cubic perovskite CsYbBr3, substitutional I impurity at the Br site (IBr), 1 in 24 by DFT-HSE06 → substitution energy 0.7 eV
KCl2 (C2/m), (010) surface, 6.5 Å film by HSE12 → computed smallest direct gap 4.450 eV
TiNi2 (P63/mmc, no. 194), (10-10)-oriented surface, 4.1 Å film by DFT-PBEsol → density of states within about 0.2 eV of the Fermi level 1.432 states/eV per atom
CuBSe2 (Pna21), (010) surface, 3.7 Å film by DFT-r2SCAN → ionization energy 5.2 eV
LaPdSn2 (Cmcm, no. 63), (001)-oriented surface, 9.3 Å film by DFT-r2SCAN → surface energy 0.8 J/m2
SrSnS2F (P4/nmm, no. 129), (100)-oriented surface, 7.8 Å film by r²SCAN+SOC → electron affinity 4.2 eV
PdAgZn2 (P4/mmm, no. 123), substitutional Cu impurity at the Pd site (CuPd), 1 in 8 by DFT-PBEsol → density of states within about 0.4 eV of the Fermi level 0.317 states/eV per atom
Ba2Al3 (P-1), neutral Al vacancy (site 1 of 2), 30-atom cell, Ba-rich by PET-MAD-S 1.6 (machine-learned potential) → formation energy 0.6 eV
Cd3SSe2 (P3m1, no. 156), substitutional In impurity at the Cd site (InCd) (site 3 of 6), 1 in 18 by DFT-HSE06 (remark: doubtful: it includes the strain energy of another functional's geometry) → substitution energy 1.0 eV
Gd3SbO7 (Cmcm, no. 63), substitutional N impurity at the O site (NO) (site 1 of 4), 1 in 28 by DFT-PBEsol (remark: doubtful) → net spin moment of the cell 83 μB, largest spin moment on one atom 6.864 μB
YAlN2 (Pna21, no. 33), (010)-oriented surface, 14.0 Å film by DFT-r2SCAN → electron affinity 1.5 eV
CsAuTeSe2 (C2/c) by DFT (LDA) → mean electron effective mass 0.40 m_e
MgPdGa, (10-10) thin film, about 8 Å thick (on the ordered crystal's own axes) by DFT-HSE06 → density of states within about 0.2 eV of the Fermi level 0.300 states/eV per atom
TiTa3Nb2C3 (P3m1), neutral Ta vacancy (site 1 of 3), 36-atom cell, from the pure elements by DFT-PBEsol → formation energy 5.9 eV
tugtupite (Na4BeAlSi4O12Cl), neutral Si-site vacancy (VSi), 46-atom cell, from the pure elements by DFT-r2SCAN → formation energy 15.9 eV
rock-salt potassium bromide (Fm-3m, no. 225), neutral Xe interstitial (Xe_{i}), 54-atom cell by DFT-r2SCAN → largest shift of a host atom 2.208 Å
LiBaBi (P63/mmc, no. 194) by SevenNet-0 (machine-learned potential) (remark: without LO-TO splitting) → highest zone-center phonon frequency 279 cm-1
ordered Mg0.5Cd0.5S0.75Se0.25 (Cm, no. 8), neutral Mg-site vacancy (VMg) (next to 4 S), 32-atom cell by DFT (LDA) (remark: doubtful: the moment doesn't fit the electron count, so bands are partly filled on this k-mesh) → net spin moment of the cell 1.751 μB, largest spin moment on one atom 0.454 μB
Hf5Se4 (I4/m), (110) surface, 21.9 Å film by HSE12 → density of states within about 0.2 eV of the Fermi level 0.324 states/eV per atom
V3Mo3Si2 (R32), (10-10) surface, 7.8 Å film by DFT-r2SCAN → density of states within about 0.2 eV of the Fermi level 0.848 states/eV per atom
RbIrTe2 (R-3m, no. 166), (11-20)-oriented surface, 8.2 Å film by DFT-HSE06 → ionization energy 3.6 eV
CuRhF6 (R-3, no. 148), neutral H interstitial (H_{i}), 32-atom cell, from the pure elements by AM05 → formation energy -1.3 eV
WC-type hafnium monosulfide, (11-20)-oriented surface, 8.4 Å film by DFT-PBEsol → computed band gap 0.0 eV
LaPd4Hg (F-43m, no. 216) by HSEsol → computed band gap 0.0 eV